Simulation summary

We ran PET-OMat-S (machine-learned potential) on Al3P3As8 (P-6) and found that its second-order elastic constant C$_{11}$ is 18.02 GPa, its second-order elastic constant C$_{12}$ is 31.78 GPa, its second-order elastic constant C$_{13}$ is 21.50 GPa, its second-order elastic constant C$_{33}$ is 54.79 GPa and its second-order elastic constant C$_{44}$ is -9.79 GPa.
We ran DFT-PBE on K2TaVO6 (P4mm) (remark: doubtful) and found that its electronic density of states near the Fermi level (within about 0.2 eV) is 0.036 states/eV per atom.